DFT results

B6 Eu1 (space group Pm-3m), neutral V_Eu, periodic cell with 28 atoms; PBEsol (remark: doubtful); density of states within about 0.4 eV of the Fermi energy 0.407 states/eV per atom; spin polarisation near the Fermi level 83.48 %
Nb1 Se8 Ta1 (space group P422); PBE+SOC; density of states within about 0.4 eV of the Fermi energy 0.261 states/eV per atom
C1 Ge1 Si2 (space group P-4m2); SCAN; density of states within about 0.4 eV of the Fermi energy 0.129 states/eV per atom
cubic WC; r2SCAN; density of states within about 0.4 eV of the Fermi energy 0.492 states/eV per atom